DFT results

## CoCu₃ in R3̄m, under biaxial strain of -4.5% in the (112̄0) plane
vdW-DF2 results
average DOS within approximately ±0.2 eV of the Fermi level: 0.661 states/eV per atom
average Fermi velocity: 4.231 10⁵ m/s
near-E_F spin polarization: -54.36 %
max. atomic spin moment m_s: 1.644 Bohr magnetons
strain-induced change in total energy: 35.38 meV per atom
avg. in-plane stress (+ = tension): -9.902 GPa

## TiSiO₄ in F4̄3m
MACE-MPA-0+D3(BJ) (machine-learned potential) results
lowest zone-center optical phonon frequency (negative if imaginary): -76.33 cm^-1

## Zr3NbO8 in R-3m
SevenNet-0 (machine-learned potential) results
formation energy: -3.06 eV per atom

## MgAg₂CrF₇ in Imma
DFT (r2SCAN) results
max. atomic spin moment m_s: 2.880 Bohr magnetons

## TiSi₂O₆ in C2
DFT (PBE) results
theoretical direct gap E_g,dir: 4.361 eV

## Cd₂Ga₂O₅ in P3̄m1, at p = 6 GPa
GW (G₀W₀@PBE) results
theoretical E_g: 1.56 eV

## MoTa₂VO₈ in Cm, under biaxial strain of -0.5% in the (001) plane
DFT (PBE) results
atomic volume: 13.2 Å³/atom

## FeCoPtNi in Pmmm, under biaxial strain of -0.8% in the (001) plane
PW91 results
atomic volume: 12.4 Å³/atom